formula	symmetry	system	method	remark	average Fermi velocity [×10⁵ m/s]
C40 NbSi2	P6222	r2SCAN structure	r2SCAN with spin–orbit coupling	-	4.90
Ge2LaRh2	I4/mmm	r2SCAN structure	DFT (PBEsol)	-	5.12
Hf6NiSb2	P-62m	r2SCAN structure	HSE06 hybrid DFT	-	5.12
Ir5La	P6/mmm	r2SCAN structure	r2SCAN meta-GGA	-	4.36
B4ReY	Pbam	r2SCAN structure, axes c < a < b	DFT (PBEsol)	-	3.35
H2Na2Pd	I4/mmm	r2SCAN structure	r2SCAN meta-GGA	-	5.06
PdYZn	P-62m	r2SCAN structure	DFT (PBEsol)	-	3.94
BTa	Cmcm	r2SCAN structure, axes c < a < b	r2SCAN meta-GGA	-	7.83
Sc5Si3	P63/mcm	r2SCAN structure	HSE06 hybrid DFT	-	2.69
Au4Ca5	P21/c	r2SCAN structure, axes c < a < b	DFT (PBEsol)	-	4.16
LuRhSn	P-62m	r2SCAN structure	HSE06 hybrid DFT	-	5.83
rock-salt CZr	Fm-3m	r2SCAN structure	r2SCAN meta-GGA	-	6.89
MgCu2-type Pt2Sr	-	r2SCAN structure	r2SCAN with spin–orbit coupling	-	4.65
Mo3Si4Y2	P21/c	r2SCAN structure, axes c < a < b	r2SCAN with spin–orbit coupling	-	2.39
CaIn4Pd	Cmcm	r2SCAN structure, axes a < c < b	LAK	-	9.40
A15 CoV3	-	r2SCAN structure	r2SCAN meta-GGA	-	3.52
InSr	Fdd2	r2SCAN structure, axes c < a < b	HSE06 hybrid DFT	its Fermi surface is small, so slight doping could change this greatly	2.86
La2Sn5	Cmmm	r2SCAN structure, axes a < c < b	DFT (PBEsol)	-	5.74
Pd3Bi2S2	C2/m	r2SCAN structure, axes c < b < a	HSE06 hybrid DFT	-	7.78
HfSn2	P6222	r2SCAN structure	r2SCAN with spin–orbit coupling	-	7.10
L12 PdCu3	Pm-3m	r2SCAN structure	r2SCAN with spin–orbit coupling	-	8.46
In3Ni2	P-3m1	r2SCAN structure	r2SCAN with spin–orbit coupling	-	7.92
Li2MgTl	Fm-3m	r2SCAN structure	DFT (PBEsol)	-	10.2
Pt9Sc5Si7	P-6	r2SCAN structure	HSE06 hybrid DFT	-	3.35
Ga8Ir3Lu3	Immm	r2SCAN structure, axes a < b < c	LAK	-	4.45
GePtSc	Pnma	r2SCAN structure, axes b < a < c	LAK	-	5.79
HfSb	P213	r2SCAN structure	r2SCAN with spin–orbit coupling	-	6.03
HfNiP	Pnma	r2SCAN structure, axes b < a < c	HSE06 hybrid DFT	-	4.16
Au2Sn2Sr	P4/nmm	r2SCAN structure	HSE06 hybrid DFT	-	9.70
MgNi6Si6	P6/mmm	r2SCAN structure	DFT (PBEsol)	-	4.74
LaZnSn	P63/mmc	r2SCAN structure	r2SCAN with spin–orbit coupling	-	4.24
Sn4Sr	Cmcm	r2SCAN structure, axes a < c < b	DFT (PBEsol)	-	8.39